First-principles data

LDA on r2SCAN+rVV10 geometries run on slab model of the orthorhombic Pca21 ZrO2 (011) surface (free-standing, 6 cation layers), polar c axis, 38 Å² surface cell with 3 H2O adsorbed per face and 1 H⁺ moved from the P+ face to the P− face (remark: not checked against measurements; rough, as the bare film leaves this phase) finished: ΔE per cell for H2O uptake by the bare film (ΔE < 0 is favorable) = -8.616 eV
r2SCAN+rVV10 run on slab model of the orthorhombic Pca21 Hf0.5Zr0.5O2 (001) surface (free-standing, 6 cation layers), after uptake of 2 HCl on each of the two surfaces of a 26 Å² cell, polar axis [001], Hf and Zr occupying alternate planes, face polarity assigned from the original cut (remark: not checked against measurements; the film left that phase as it relaxed, and what it became depends on the search; rough, as the bare film leaves this phase) finished: adsorption energy per HCl relative to the bare film (negative if favorable) = -1.732 eV
LDA on r2SCAN+rVV10 geometries run on a free-standing (001) film of 2 cation layers cut from polar orthorhombic (Pca21) HfO2, polar axis c, with 1 × (F⁻ added on the positive face and O replaced by F on the negative face) per 26 Å² cell, faces named by its polarization as cut (remark: not checked against measurements; the film left that phase as it relaxed, and what it became depends on the search; rough, as the bare film leaves this phase) finished: ΔE_rxn per surface charge pair for bare slab + HF → modified slab + H2O = -2.075 eV